First-principles data

gaseous Ru(Me-amd)2⁺, doublet, cation of: bis(N,N'-dimethylacetamidinato)ruthenium / ωB97X-D3(BJ) (remark: a ground state's spin is unsure) / Hirshfeld charge on the Ru atom 0.60 e / Hirshfeld charge on each N,N'-dimethylacetamidinato ligand 0.20 e / Hirshfeld spin population on the Ru atom 0.72 / Hirshfeld spin population on each N,N'-dimethylacetamidinato ligand 0.14
gaseous RuH2F, name: fluorodihydridoruthenium / ωB97X-D3(BJ) (remark: a species has a lower, rearranged form) / Hirshfeld charge on the Ru atom 0.45 e / Hirshfeld charge on each H atom -0.09 e / Hirshfeld charge on the F atom -0.28 e / Hirshfeld spin population on the Ru atom 0.95 / Hirshfeld spin population on each H atom -0.01 / Hirshfeld spin population on the F atom 0.06
gaseous Ru(CO)3(py)⁻, doublet, anion of: tricarbonyl(pyridine)ruthenium / ωB97X-D3(BJ) / Hirshfeld charge on the Ru atom 0.18 e / Hirshfeld charge on each carbonyl ligand -0.23 e / Hirshfeld charge on the pyridine ligand -0.49 e / Hirshfeld spin population on the Ru atom 0.02 / lowest Hirshfeld spin population on one carbonyl ligand 0.03 / highest Hirshfeld spin population on one carbonyl ligand 0.07
gaseous Ru(acac)(CO)2⁻, singlet, anion of: (acetylacetonato)dicarbonylruthenium / ωB97X-D3(BJ) / Hirshfeld charge on the Ru atom 0.08 e / Hirshfeld charge on the acetylacetonato ligand -0.47 e / Hirshfeld charge on each carbonyl ligand -0.31 e
gaseous Ru(EtCp)Me(CO)⁻, doublet, anion of: carbonyl(ethylcyclopentadienyl)(methyl)ruthenium / ωB97X-D3(BJ) / Hirshfeld charge on the Ru atom 0.21 e / Hirshfeld charge on the ethylcyclopentadienyl ligand -0.51 e / Hirshfeld charge on the methyl ligand -0.35 e / Hirshfeld charge on the carbonyl ligand -0.36 e / Hirshfeld spin population on the Ru atom 0.79 / Hirshfeld spin population on the ethylcyclopentadienyl ligand 0.11
gaseous Ru(allyl)Br(CO)2⁺, doublet, cation of: (allyl)bromodicarbonylruthenium / ωB97X-D3(BJ) / Hirshfeld charge on the Ru atom 0.46 e / Hirshfeld charge on the allyl ligand 0.27 e / Hirshfeld charge on the Br atom -0.02 e / least positive Hirshfeld charge on one carbonyl ligand 0.11 e / most positive Hirshfeld charge on one carbonyl ligand 0.17 e / Hirshfeld spin population on the Ru atom 0.48
gaseous RuMeCl3⁺, doublet, cation of: trichloro(methyl)ruthenium / ωB97X-D3(BJ) / Hirshfeld charge on the Ru atom 0.66 e / Hirshfeld charge on the methyl ligand 0.15 e / least positive Hirshfeld charge on one Cl atom 0.05 e / most positive Hirshfeld charge on one Cl atom 0.08 e / Hirshfeld spin population on the Ru atom 0.70 / Hirshfeld spin population on the methyl ligand 0.01
gaseous Ru(CO)3(OH2), name: aquatricarbonylruthenium / ωB97X-D3(BJ) / Hirshfeld charge on the Ru atom 0.15 e / least positive Hirshfeld charge on one carbonyl ligand -0.14 e / most positive Hirshfeld charge on one carbonyl ligand -0.10 e / Hirshfeld charge on the aqua ligand 0.22 e
gaseous RuOBr2⁻, doublet, anion of: dibromooxoruthenium / ωB97X-D3(BJ) / Hirshfeld charge on the Ru atom 0.20 e / Hirshfeld charge on the O atom -0.37 e / Hirshfeld charge on each Br atom -0.41 e / Hirshfeld spin population on the Ru atom 0.72 / Hirshfeld spin population on the O atom 0.23 / Hirshfeld spin population on each Br atom 0.02
gaseous Ru(dmbd)(CO)3⁺, doublet, cation of: tricarbonyl(2,3-dimethylbutadiene)ruthenium / ωB97X-D3(BJ) / Hirshfeld charge on the Ru atom 0.37 e / Hirshfeld charge on the 2,3-dimethylbutadiene ligand 0.36 e / Hirshfeld charge on each carbonyl ligand 0.09 e / Hirshfeld spin population on the Ru atom 0.54 / Hirshfeld spin population on the 2,3-dimethylbutadiene ligand 0.27 / lowest Hirshfeld spin population on one carbonyl ligand 0.05
gaseous RuF3, name: ruthenium trifluoride / ωB97X-D3(BJ) / Hirshfeld charge on the Ru atom 0.84 e / Hirshfeld charge on each F atom -0.28 e / Hirshfeld spin population on the Ru atom 2.53 / lowest Hirshfeld spin population on one F atom 0.08 / highest Hirshfeld spin population on one F atom 0.19
gaseous RuOI⁺, singlet, cation of: iodooxoruthenium / ωB97X-D3(BJ) (remark: a ground state's spin is unsure) / Hirshfeld charge on the Ru atom 0.84 e / Hirshfeld charge on the O atom -0.07 e / Hirshfeld charge on the I atom 0.23 e
gaseous RuI(CO)3⁻, singlet, anion of: tricarbonyliodoruthenium / ωB97X-D3(BJ) / Hirshfeld charge on the Ru atom 0.05 e / Hirshfeld charge on the I atom -0.43 e / least positive Hirshfeld charge on one carbonyl ligand -0.23 e / most positive Hirshfeld charge on one carbonyl ligand -0.20 e
gaseous Ru(CO)(NH3)⁻, doublet, anion of: ammine(carbonyl)ruthenium / ωB97X-D3(BJ) / Hirshfeld charge on the Ru atom -0.48 e / Hirshfeld charge on the carbonyl ligand -0.51 e / Hirshfeld charge on the ammine ligand -0.01 e / Hirshfeld spin population on the Ru atom 1.19 / Hirshfeld spin population on the carbonyl ligand -0.08 / Hirshfeld spin population on the ammine ligand -0.12
gaseous RuCl2(OH)⁻, quintet, anion of: dichloro(hydroxo)ruthenium / ωB97X-D3(BJ) / Hirshfeld charge on the Ru atom 0.31 e / least positive Hirshfeld charge on one Cl atom -0.47 e / most positive Hirshfeld charge on one Cl atom -0.46 e / Hirshfeld charge on the hydroxo ligand -0.38 e / Hirshfeld spin population on the Ru atom 3.32 / lowest Hirshfeld spin population on one Cl atom 0.21
gaseous Ru(OMe)⁻, quintet, anion of: methoxoruthenium / ωB97X-D3(BJ) (remark: a ground state's spin is unsure) / Hirshfeld charge on the Ru atom -0.49 e / Hirshfeld charge on the methoxo ligand -0.51 e / Hirshfeld spin population on the Ru atom 3.79 / Hirshfeld spin population on the methoxo ligand 0.21